Calculated properties

* zinc-blende MgS: r²SCAN+D4 total energy with respect to the P3m1 structure 2.31 meV/atom
* 15R-ZnS: r2SCAN meta-GGA total energy with respect to the P3m1 structure 0.28 meV/atom
* CdS (P63mc), started as P63mc: mBEEF total energy with respect to the P3m1 structure -0.59 meV/atom